Relaxed structures from a DFT study of the reaction Sc(acac)3* → Sc(CH3C(O)CHC(CH2)O)(acac)2* + H* on Al/Sc-terminated Al3Sc(111) precovered with 6.9 H per nm²

They can include metastable forms and reference structures, such as a clean host or a free molecule. Learned potentials proposed many of the starting structures, and made any amorphous part.

A slab (Al84H14Sc28), relaxed in rev-vdW-DF2 with the first 56 atoms held:
126
Lattice="15.3199 0 0 -7.66 13.2674 0 0 0 27.5" pbc="T T F"
Sc 0 0 6
Al 7.66 0 6
Al 2.736 0.948 6
Al 10.396 0.948 6
Sc 5.471 1.895 6
Al 13.131 1.895 6
Al 0.547 2.843 6
Al 8.207 2.843 6
Al 3.283 3.791 6
Sc 10.943 3.791 6
Al -1.641 4.738 6
Al 6.019 4.738 6
Sc 1.094 5.686 6
Al 8.754 5.686 6
Al -3.83 6.634 6
Al 3.83 6.634 6
Al -1.094 7.581 6
Sc 6.566 7.581 6
Al 1.641 8.529 6
Al 9.301 8.529 6
Sc -3.283 9.477 6
Al 4.377 9.477 6
Al -0.547 10.424 6
Al 7.113 10.424 6
Al -5.471 11.372 6
Sc 2.189 11.372 6
Al -2.736 12.32 6
Al 4.924 12.32 6
Al 6.019 0.316 8.364
Al 13.678 0.316 8.364
Al 1.094 1.264 8.364
Sc 8.754 1.264 8.364
Al 3.83 2.211 8.364
Al 11.49 2.211 8.364
Sc -1.094 3.159 8.364
Al 6.566 3.159 8.364
Al 1.641 4.107 8.364
Al 9.301 4.107 8.364
Sc 4.377 5.054 8.364
Al 12.037 5.054 8.364
Al -0.547 6.002 8.364
Al 7.113 6.002 8.364
Al 2.189 6.95 8.364
Sc 9.848 6.95 8.364
Al -2.736 7.897 8.364
Al 4.924 7.897 8.364
Sc 0 8.845 8.364
Al 7.66 8.845 8.364
Al -4.924 9.793 8.364
Al 2.736 9.793 8.364
Al -2.189 10.74 8.364
Sc 5.471 10.74 8.364
Al 0.547 11.688 8.364
Al 8.207 11.688 8.364
Sc -4.377 12.636 8.364
Al 3.283 12.636 8.364
Al 4.382 0.644 10.737
Sc 12.044 0.63 10.717
Al 7.113 1.573 10.74
Sc 2.193 2.528 10.728
Al 9.866 2.536 10.734
Al 0.015 4.434 10.733
Sc 7.655 4.408 10.726
Sc -2.196 6.312 10.721
Al 5.484 6.333 10.728
Al 0.543 7.267 10.736
Al 8.204 7.256 10.735
Al -4.37 8.227 10.734
Sc 3.277 8.209 10.725
Al 1.102 10.115 10.731
Sc 8.747 10.103 10.723
Sc -1.102 11.999 10.721
Al 6.583 12.024 10.737
Al -0.535 1.607 10.771
Al 4.915 3.512 10.799
Al 12.583 3.489 10.769
Al 2.777 5.366 10.796
Al 10.378 5.359 10.767
Al -1.656 9.145 10.77
Al 6.018 9.188 10.769
Al 3.826 11.04 10.773
Al -3.846 11.075 10.814
Al 1.63 12.936 10.775
Al -6.012 12.965 10.777
Sc -0.02 0.044 13.131
Al 10.364 0.922 13.099
Sc 5.497 1.91 13.104
Al 13.147 1.937 13.108
Al 8.226 2.738 13.145
Sc 10.928 3.769 13.136
Sc 1.114 5.72 13.095
Al 11.404 6.614 13.123
Sc 6.59 7.601 13.097
Al 9.303 8.445 13.14
Al 1.554 8.524 13.144
Sc -3.311 9.449 13.142
Al -0.557 10.351 13.118
Sc 2.173 11.339 13.139
Al 4.947 12.264 13.12
Al 2.783 0.922 13.248
Al 0.538 2.918 13.219
Al -1.594 4.739 13.201
Al 5.986 4.778 13.218
Al 8.705 5.683 13.19
Al 3.88 6.61 13.202
Al -1.092 7.537 13.188
Al 4.415 9.443 13.192
Al 7.098 10.467 13.205
Al -5.509 11.406 13.189
Al -2.754 12.355 13.198
Al -0.039 13.257 13.195
Al 3.276 3.78 13.261
H 13.527 0.407 14.134
H 11.531 2.059 14.137
H 6.698 3.229 14.121
H 9.151 4.034 14.149
H 12.071 5.173 14.138
H 2.255 7.085 14.125
H -2.781 7.731 14.149
H 7.789 8.908 14.133
H 2.713 9.627 14.147
H -5.088 9.739 14.145
H -2.084 10.789 14.138
H 3.378 12.725 14.13
H 1.136 1.394 14.156
H 0.399 11.639 14.153
